Calculated properties

Cr2In (space group I4/mmm) by LAK → density of states within about 0.2 eV of the Fermi level 0.744 states/eV per atom, mean Fermi velocity 3.531 10⁵ m/s